Simulation summary

LAK on r2SCAN geometries predicts that an O atom (bonded to 2 In and 1 Ga; 2.31 Å from the defect) at interstitial H (charge -1; as a hydroxyl; nearest metals Ga at 2.3 Å, Ga at 2.8 Å, In at 3.3 Å, In at 3.3 Å and In at 3.6 Å) in amorphous InGaZnO4 (cooled at 270 K/ps) (remark: such values missed their lab check; a learned potential made the glass; metals trap two of the electrons, and in HSE06 such forms are almost never as stable as charge +1; the sign means little, as η is near 1) has an oxygen-17 quadrupolar coupling C_Q of -4.14 MHz.